{"compound": "HfO2", "system": "O PKA, m-phase (baddeleyite), a < b < c, β = 99°, 3 hafnium neighbours, supercell of 192 atoms at 0 K, launched along [1 -0.98 0.34], 17° from pointing at a bonded neighbour, closest approach of the path line 0.6 Å to the Hf atom 2.0 Å ahead", "method": "r2SCAN molecular dynamics", "remark": "this method missed its lab check in oxides; the pseudopotentials are a few % off in the closest collision", "TDE for any surviving defect [eV]": 41.0, "E_d (Frenkel defect, not necessarily of the primary knock-on atom) [eV]": 41.0}